First-principles data

r2SCAN predicts that the (001) surface of Ta11Ru6Hg2 (I4/mmm) (remark: on (001), next to Hg and Ru) has a ΔE‡_diss from O2(g) (r²SCAN) of 0.13 eV.